DFT results

In2 Ni3 Sn1 [P6/mmm] by SevenNet-0 (machine-learned potential) -> energy of formation -0.2 eV per atom